Calculated properties

DFT-r2SCAN predicts that BaMnCuAs2 [I-4m2] has a slope of ln(magnetic moment) vs. ln(volume) of 0.29 and a bulk modulus −V(∂P/∂V) of 57.2 GPa.

DFT-r2SCAN predicts that Ni3FeS4 [P-43m] has a slope of ln(magnetic moment) vs. ln(volume) of 2.01 and a bulk modulus −V(∂P/∂V) of 53.1 GPa.

DFT-r2SCAN gives Fe3Co [P4/nmm] a slope of ln(magnetic moment) vs. ln(volume) of 0.53 and a bulk modulus −V(∂P/∂V) of 182 GPa.

r²SCAN+U gives calcium manganese diphosphate [P-1] a slope of ln(magnetic moment) vs. ln(volume) of 0.01 and a bulk modulus −V(∂P/∂V) of 63.0 GPa.